First-principles data

Compound & Space group & Case & Theory & Remark & Result \\
\hline
lead cadmium zinc selenide PbCd2ZnSe4 & P1 & ordered, space group P1, 58% unlike pairs & OFR2 & - & calculated Eg 0.99 eV \\
lithium mercury aluminum selenide LiHg2AlSe4 & I-4 & - & r2SCAN & - & directional harmonic mean hole mass ⟨1/mh*⟩⁻¹ 0.394 mₑ; Voigt–Reuss–Hill shear modulus 16.84 GPa; Young's modulus (Voigt–Reuss–Hill average) 44.85 GPa; second-order elastic constant C11 58.45 GPa; second-order elastic constant C12 39.07 GPa \\
intermetallic WCu5 & P-62m & - & PET-OMat-S (machine-learned potential) & - & atomic volume 12.6 Å³ per atom \\
Pb3STe3Zn & R3m & - & PBEsol & without LO-TO splitting & maximum zone-center phonon frequency (no LO-TO splitting) 317 1/cm \\
CCu3S4 & I-42m & uniaxial [001] strain of +0.5% & r2SCAN+D3(BJ)-ATM & - & total energy per atom referenced to zero strain 0.102 meV atom⁻¹; applied uniaxial stress (σ > 0 for tension) 0.380 GPa \\
Rb3CrTe4 & I-43m & - & MACE-MPA-0 (machine-learned potential) & - & atomic volume 43.9 Å³ per atom \\
Ag3AlGa2S5Se & P1 & - & PBEsol & - & calculated direct band gap 1.112 eV \\
intermetallic TiAl2 & Cmcm & - & LDA & - & average DOS within approximately ±0.2 eV of the Fermi level 0.734 states/eV per atom \\